Calculated properties

Calculations on conduction electrons in AgGaP$_{2}$S$_{6}$ (C2, monoclinic) with HSE06+SOC yield a (S²σ/τ)_max at room temperature of 4.8 ×10¹⁰ W/(m K² s), a (S²σ/τ)_max at T = 600 K of 9.8 ×10¹⁰ W/(m K² s) and a (S²σ/τ)_max at T = 900 K of 14 ×10¹⁰ W/(m K² s). Calculations on alpha-alumina (R-3c, rhombohedral) with r²SCAN yield a specific heat capacity at constant volume c$_{V}$ (T = 298 K) of 0.768 J/(g K). Calculations on the strontium manganese arsenide Sr$_{2}$MnAs$_{2}$ (Ibam, orthorhombic) with r2SCAN+rVV10 yield an energy above the convex hull of 0.0 meV per atom, an atomisation energy per atom of 3.88 eV per atom and a density of 4.69 g/cm3. Calculations on Ba2LuIrO6 (Fm-3m) with r²SCAN yield a cell volume per atom of 14.2 Å3/atom.